aqueous hydrolysis of the B-N bond in the boron nitride cluster model B(NH2)2-NHB(NH2)2, competing associative path, not the lowest found, 3 extra explicit waters, pure water by ωB97M-V/C-PCM//B3LYP-D4 (remark: this method missed its lab check) => Gibbs free energy of activation ΔG‡ at 25 °C for the greatest climb from the reactants or any previously reached minimum 102.5 kJ/mol
H3PO4-assisted hydrolysis of the Si–O bond in the SiO2 cluster model SiF3-OSiF3 in aqueous solution, 3 additional explicit water molecules, 1 M etchant, associative mechanism by LC-ωPBE-D3(BJ)/SMD//B3LYP-D4 (remark: this method missed its lab check) => Gibbs free energy of activation ΔG‡ at 25 °C for the greatest climb from the reactants or any previously reached minimum 34.7 kJ/mol, log10 of the Eyring rate constant per bond (s⁻¹) at 25 °C and 1 M etchant 6.7
the aqueous oxidation of the Al-P bond of AlCl2(H2O)-PH2 (a cluster model of AlP) by H2O2, 3 further explicit waters, etchant at 1 mol/L, multistep oxidation by ωB97M-V/SMD//B3LYP-D4 (remark: this method missed its lab check; probably too high, as this functional overestimates saddles with a long O-O bond; the metal has fewer neighbors than in many solids, so may react far more easily than its film; the metal may hold too few waters; ωB97M-V's barriers on metals are below measured ones) => Gibbs free energy of activation ΔG‡ at 25 °C for the greatest climb from the reactants or any previously reached minimum 83.3 kJ/mol, log10 of the Eyring rate constant per bond (s⁻¹) at 25 °C and 1 M etchant -1.8
F⁻-induced cleavage of the Ge–O bond in a Ge(OH)3-OSiH3 cluster representing the oxide of SiGe in water, no extra explicit H2O, [etchant] = 1 M, associative mechanism by PBE0-D3(BJ)/SMD//B3LYP-D4 (remark: this method missed its lab check; with so few waters the barrier may be far off) => Gibbs free energy of activation ΔG‡ at 25 °C for the greatest climb from the reactants or any previously reached minimum 64.3 kJ/mol, log10 of the Eyring rate constant per bond (s⁻¹) at 25 °C and 1 M etchant 1.5
the aqueous cleavage of the Si-O bond of SiF-O at a corner of the prism Si6O9, on the edge between its two triangles, whose other corners bear H (a cluster model of SiO2) by HF, 3 further explicit waters, etchant at 1 mol/L, an alternative to the lowest path found, associative path by LC-ωPBE-D3(BJ)/SMD//B3LYP-D4 (remark: this method missed its lab check) => Gibbs free energy of activation ΔG‡ at 25 °C for the greatest climb from the reactants or any previously reached minimum 60.0 kJ/mol
Ge–Si bond cleavage in GeH(SiH3)(OH)-SiH3 (SiGe cluster model) by OH⁻ and N(CH3)4⁺ in aqueous solution, 3 additional explicit water molecules, 1 M preassociated etchant, direct pathway without adduct formation by ωB97M-V/C-PCM//B3LYP-D4 (remark: this method missed its lab check; ωB97M-V's barriers for Ge and SiGe are far above those from measured etch rates) => Gibbs free energy of activation ΔG‡ at 25 °C for the greatest climb from the reactants or any previously reached minimum 78.6 kJ/mol, base-10 logarithm of the per-bond Eyring rate in s⁻¹ at 25 °C and a pre-associated etchant concentration of 1 mol L⁻¹ -1.0
aqueous oxidation of the Si-Sb bond of Si(OH)3-SbH2 (a cluster model of antimony-doped silicon) by peracetic acid, alternative path (not the lowest found) via multi-step oxidation, 3 extra explicit waters, 1 M etchant by ωB97M-V/C-PCM//B3LYP-D4 (remark: this method missed its lab check) => Gibbs free energy of activation ΔG‡ at 25 °C for the greatest climb from the reactants or any previously reached minimum 94.5 kJ/mol
the aqueous cleavage of the Si-N bond of SiF3-NHSi(CH3)3 (a cluster model of SiCN) by H3PO4, 3 further explicit waters, etchant at 1 mol/L, associative path by ωB97M-V/C-PCM//B3LYP-D4 (remark: this method missed its lab check; rough, as its top isn't a saddle; ωB97M-V's Si-N barriers are far below those from measured etch rates) => Gibbs free energy of activation ΔG‡ at 25 °C for the greatest climb from the reactants or any previously reached minimum 68.0 kJ/mol, log10 of the Eyring rate constant per bond (s⁻¹) at 25 °C and 1 M etchant 0.9
H2O2-mediated Ta–O bond scission in the Ta2O5 model cluster TaO(OH)2-OTaO(OH)2 in water without cleavage of the etchant's O–O bond, 3 added explicit waters, c(etchant) = 1 mol/L, via initial addition of the new group to the metal by PBE0-D3(BJ)/SMD//B3LYP-D4 (remark: this method missed its lab check; the metal has fewer neighbors than in many solids, so may react far more easily than its film; the metal may hold too few waters; ωB97M-V's barriers on metals are below measured ones; forms with a further bridge, which can be much lower, were left out) => maximum Gibbs energy rise from the reactants or any on- or off-path minimum to a later transition state at 25 °C 69.3 kJ/mol, log10 of the Eyring rate constant per bond (s⁻¹) at 25 °C and 1 M etchant 0.6
reaction of the HF2⁻ anion with Ge(OGeH3)2(OH)–OGeH3 (model compound for GeO2) that cleaves the Ge–O linkage in water, 3 additional explicit water molecules, 1 M etchant, associative mechanism by LC-ωPBE-D3(BJ)/SMD//B3LYP-D4 (remark: this method missed its lab check) => Gibbs free energy of activation ΔG‡ at 25 °C for the greatest climb from the reactants or any previously reached minimum 44.6 kJ/mol, log10 of the Eyring rate constant per bond (s⁻¹) at 25 °C and 1 M etchant 5.0
aqueous cleavage of the Si-Si bond of SiH(OSiH3)(SiH3)-SiH3 (a cluster model of silicon's native oxide) by HF with H3O⁺, 3 additional explicit water molecules, 1 M preassociated etchant, direct pathway without adduct formation by r2SCAN-D4/SMD//B3LYP-D4 (remark: this method missed its lab check) => Gibbs free energy of activation ΔG‡ at 25 °C for the greatest climb from the reactants or any previously reached minimum 127.7 kJ/mol, base-10 logarithm of the per-bond Eyring rate in s⁻¹ at 25 °C and a pre-associated etchant concentration of 1 mol L⁻¹ -9.6
aqueous cleavage of the Si-O bond of Si(OSiH3)(OH)2-OH (a cluster model of SiO2) by OH⁻, 3 additional explicit water molecules, 1 M etchant, associative mechanism by ωB97M-V/C-PCM//B3LYP-D4 (remark: this method missed its lab check) => Gibbs free energy of activation ΔG‡ at 25 °C for the greatest climb from the reactants or any previously reached minimum 50.7 kJ/mol, log10 of the Eyring rate constant per bond (s⁻¹) at 25 °C and 1 M etchant 3.9
Si-Si bond cleavage in SiF3-SiH2OH (a cluster model of silicon) by OH⁻ in aqueous solution, 3 additional explicit water molecules, 1 M etchant, associative mechanism by PBE0-D3(BJ)/SMD//B3LYP-D4 (remark: this method missed its lab check) => Gibbs free energy of activation ΔG‡ at 25 °C for the greatest climb from the reactants or any previously reached minimum 103.6 kJ/mol, log10 of the Eyring rate constant per bond (s⁻¹) at 25 °C and 1 M etchant -5.4
reaction in which ClO⁻ in water oxidizes the silicon–silicon bond of the Si model cluster Si(SiH3)3-SiH3, 1 M etchant, +3 explicit H2O, multi-step oxidation by PBE0-D3(BJ)/SMD//B3LYP-D4 (remark: this method missed its lab check; only the oxidant's O transfer was searched, and its Cl transfer may be much faster) => Gibbs free energy of activation ΔG‡ at 25 °C for the greatest climb from the reactants or any previously reached minimum 49.7 kJ/mol, log10 of the Eyring rate constant per bond (s⁻¹) at 25 °C and 1 M etchant 4.1
the aqueous cleavage of the Si-Si bond of Si(OH)-Si at a corner of a ten-atom cage cut from silicon and capped with H, as on a (111) face (a cluster model of silicon) by OH⁻, 3 further explicit waters, etchant at 1 mol/L, associative path by ωB97M-V/C-PCM//B3LYP-D4 (remark: this method missed its lab check) => Gibbs free energy of activation ΔG‡ at 25 °C for the greatest climb from the reactants or any previously reached minimum 57.6 kJ/mol, log10 of the Eyring rate constant per bond (s⁻¹) at 25 °C and 1 M etchant 2.7
aqueous oxidation of the Si-Si bond of SiH(NH2)2-SiH3 (a cluster model of silicon-rich nitride) by H2O2, 1 M etchant, +3 explicit H2O, multi-step oxidation by ωB97M-V/SMD//B3LYP-D4 (remark: this method missed its lab check; rough, as its top isn't a saddle) => Gibbs free energy of activation ΔG‡ at 25 °C for the greatest climb from the reactants or any previously reached minimum 59.6 kJ/mol, log10 of the Eyring rate constant per bond (s⁻¹) at 25 °C and 1 M etchant 2.4, log k_2 (Eyring, per bond, k_2 in M⁻¹ s⁻¹, 25 °C, infinite dilution) 2.4
aqueous-phase oxidative attack of H2O2 on the Ge–Ge bond of a Ge(OH)F2-GeH3 cluster representing germanium, alternative path (not the lowest found) via multi-step oxidation, 3 extra explicit waters, 1 M etchant by PBE0-D3(BJ)/SMD//B3LYP-D4 (remark: this method missed its lab check; ωB97M-V's barriers for Ge and SiGe are far above those from measured etch rates) => Gibbs free energy of activation ΔG‡ at 25 °C for the greatest climb from the reactants or any previously reached minimum 97.5 kJ/mol
wet-etch reaction in which aqueous F⁻ breaks the Si-Si bond of silicon modeled as a Si(SiH3)F2-SiH3 cluster, 6 additional explicit water molecules, 1 M etchant, associative pathway, not the lowest path found by ωB97M-V/C-PCM//B3LYP-D4 (remark: this method missed its lab check) => Gibbs free energy of activation ΔG‡ at 25 °C for the greatest climb from the reactants or any previously reached minimum 66.6 kJ/mol
the aqueous cleavage of the Al-N bond of Al(OH)2(H2O)-NHAl(OH)2(H2O) (a cluster model of AlN) by H2SO4, 3 further explicit waters, etchant at 1 mol/L, its parts already together, a path on which the metal first binds the new group by ωB97M-V/SMD//B3LYP-D4 (remark: this method missed its lab check; the metal has fewer neighbors than in many solids, so may react far more easily than its film; the metal may hold too few waters; ωB97M-V's barriers on metals are below measured ones; forms with a further bridge, which can be much lower, were left out) => Gibbs free energy of activation ΔG‡ at 25 °C for the greatest climb from the reactants or any previously reached minimum 76.4 kJ/mol, base-10 logarithm of the per-bond Eyring rate in s⁻¹ at 25 °C and a pre-associated etchant concentration of 1 mol L⁻¹ -0.6
attack of aqueous F⁻, accompanied by NH4⁺, on SiGe (modeled by the SiH2(GeH3)-GeH3 cluster) with rupture of the Si–Ge bond, 3 more waters included explicitly, 1 mol dm⁻³ etchant with its components already associated, proceeds associatively by ωB97M-V/SMD//B3LYP-D4 (remark: this method missed its lab check; ωB97M-V's barriers for Ge and SiGe are far above those from measured etch rates) => Gibbs free energy of activation ΔG‡ at 25 °C for the greatest climb from the reactants or any previously reached minimum 86.1 kJ/mol, base-10 logarithm of the per-bond Eyring rate in s⁻¹ at 25 °C and a pre-associated etchant concentration of 1 mol L⁻¹ -2.3
aqueous cleavage of the Si-O bond of Si(SiH3)3-OH (a cluster model of silicon) by water (helped by H3PO4), direct mechanism with no adduct intermediate, 3 additional explicit waters, etchant concentration 1 mol/L by LC-ωPBE-D3(BJ)/SMD//B3LYP-D4 (remark: this method missed its lab check) => Gibbs free energy of activation ΔG‡ at 25 °C for the greatest climb from the reactants or any previously reached minimum 70.4 kJ/mol, log10 of the Eyring rate constant per bond (s⁻¹) at 25 °C and 1 M etchant 0.5
Si-N bond breaking by H2F3⁻ (aqueous, SiO_xN_y cluster model Si(OSiH3)2(NH2)-NHSiH3), 3 additional explicit water molecules, 1 M etchant, associative mechanism by PBE0-D3(BJ)/SMD//B3LYP-D4 (remark: this method missed its lab check; probably overstates the barrier, as another protonated group would leave first; ωB97M-V's Si-N barriers are far below those from measured etch rates) => Gibbs free energy of activation ΔG‡ at 25 °C for the greatest climb from the reactants or any previously reached minimum 51.8 kJ/mol, log10 of the Eyring rate constant per bond (s⁻¹) at 25 °C and 1 M etchant 3.7
reaction of the HF2⁻ anion with Si(OSiH3)F2–OSiH3 (model compound for SiO2) that cleaves the Si–O linkage in water, 2 additional explicit water molecules, 1 M etchant, associative pathway, not the lowest path found by ωB97M-V/C-PCM//B3LYP-D4 (remark: this method missed its lab check) => Gibbs free energy of activation ΔG‡ at 25 °C for the greatest climb from the reactants or any previously reached minimum 34.6 kJ/mol
reaction in which HO2⁻ in water oxidizes the silicon–silicon bond of the Si model cluster SiH2(SiH3)-SiH3, 1 M etchant, +2 explicit H2O, multi-step oxidation by LC-ωPBE-D3(BJ)/SMD//B3LYP-D4 (remark: this method missed its lab check) => Gibbs free energy of activation ΔG‡ at 25 °C for the greatest climb from the reactants or any previously reached minimum 86.5 kJ/mol, log10 of the Eyring rate constant per bond (s⁻¹) at 25 °C and 1 M etchant -2.4
aqueous cleavage of the Si-Si bond of SiF-Si at a corner of a ten-atom cage cut from silicon and capped with H, as on a (111) face (a cluster model of silicon) by acid hydrolysis with H3O⁺, extra explicit H2O: 3, etchant: 1 M, path: second alternative to the lowest found, mechanism: associative by PBE0-D3(BJ)/SMD//B3LYP-D4 (remark: this method missed its lab check; a structure keeps a stray imaginary mode; probably too high, as the hydronium must stay beside the bond) => Gibbs free energy of activation ΔG‡ at 25 °C for the greatest climb from the reactants or any previously reached minimum 168.1 kJ/mol
the aqueous cleavage of the Si-O bond of SiF3-OSi(OH)3 (a cluster model of SiO2) by OH⁻, no further explicit waters, etchant at 1 mol/L, associative path by PBE0-D3(BJ)/SMD//B3LYP-D4 (remark: this method missed its lab check; with so few waters the barrier may be far off) => Gibbs free energy of activation ΔG‡ at 25 °C for the greatest climb from the reactants or any previously reached minimum 84.5 kJ/mol, log10 of the Eyring rate constant per bond (s⁻¹) at 25 °C and 1 M etchant -2.0
the aqueous cleavage of the Ti-O bond of TiF3-OTi(OH)3 (a cluster model of TiO2) by HF2⁻, 3 further explicit waters, etchant at 1 mol/L, an alternative to the lowest path found, a path on which the metal first binds the new group by ωB97M-V/C-PCM//B3LYP-D4 (remark: this method missed its lab check; the metal has fewer neighbors than in many solids, so may react far more easily than its film; the metal may hold too few waters; ωB97M-V's barriers on metals are below measured ones; forms with a further bridge, which can be much lower, were left out) => Gibbs free energy of activation ΔG‡ at 25 °C for the greatest climb from the reactants or any previously reached minimum 79.5 kJ/mol
Hf–O scission reaction between H3PO4 and a water-solvated hafnium silicate cluster (Hf(OSiH3)2(OH)-OSiH3), 3 added explicit waters, c(etchant) = 1 mol/L, via initial addition of the new group to the metal by PBE0-D3(BJ)/SMD//B3LYP-D4 (remark: this method missed its lab check; the metal has fewer neighbors than in many solids, so may react far more easily than its film; the metal may hold too few waters; ωB97M-V's barriers on metals are below measured ones; forms with a further bridge, which can be much lower, were left out) => Gibbs free energy of activation ΔG‡ at 25 °C for the greatest climb from the reactants or any previously reached minimum 61.4 kJ/mol, log10 of the Eyring rate constant per bond (s⁻¹) at 25 °C and 1 M etchant 2.0
H3PO4-induced splitting of Sc(OH)2(H2O)-OSc(OH)2(H2O) (Sc2O3 model cluster) at its Sc–O bond under aqueous conditions, explicit solvation by 3 extra H2O, etchant conc. 1 M, alternate mechanism to the lowest found, via initial addition of the new ligand to the metal by LC-ωPBE-D3(BJ)/SMD//B3LYP-D4 (remark: this method missed its lab check; a structure keeps a stray imaginary mode; the metal has fewer neighbors than in many solids, so may react far more easily than its film; the metal may hold too few waters; ωB97M-V's barriers on metals are below measured ones; forms with a further bridge, which can be much lower, were left out) => Gibbs free energy of activation ΔG‡ at 25 °C for the greatest climb from the reactants or any previously reached minimum 50.9 kJ/mol
Si–N bond cleavage in Si(CH3)3-NHSiH3 (SiCN cluster model) by HF2⁻ and NH4⁺ in aqueous solution, 3 additional explicit water molecules, 1 M preassociated etchant, direct pathway without adduct formation by PBE0-D3(BJ)/SMD//B3LYP-D4 (remark: this method missed its lab check; ωB97M-V's Si-N barriers are far below those from measured etch rates) => Gibbs free energy of activation ΔG‡ at 25 °C for the greatest climb from the reactants or any previously reached minimum 67.2 kJ/mol, base-10 logarithm of the per-bond Eyring rate in s⁻¹ at 25 °C and a pre-associated etchant concentration of 1 mol L⁻¹ 1.0
the aqueous oxidation of the Si-H bond of Si(GeH3)3-H (a cluster model of SiGe) by peracetic acid, 3 further explicit waters, etchant at 1 mol/L, an alternative to the lowest path found, multistep oxidation by LC-ωPBE-D3(BJ)/SMD//B3LYP-D4 (remark: this method missed its lab check) => Gibbs free energy of activation ΔG‡ at 25 °C for the greatest climb from the reactants or any previously reached minimum 164.3 kJ/mol
Ge–Si bond cleavage in GeH3-SiH3 (a cluster model of SiGe) by HF together with H3O⁺ in aqueous solution, 3 additional explicit water molecules, 1 M preassociated etchant, direct pathway without adduct formation by r2SCAN-D4/SMD//B3LYP-D4 (remark: this method missed its lab check; ωB97M-V's barriers for Ge and SiGe are far above those from measured etch rates) => Gibbs free energy of activation ΔG‡ at 25 °C for the greatest climb from the reactants or any previously reached minimum 182.5 kJ/mol, base-10 logarithm of the per-bond Eyring rate in s⁻¹ at 25 °C and a pre-associated etchant concentration of 1 mol L⁻¹ -19.2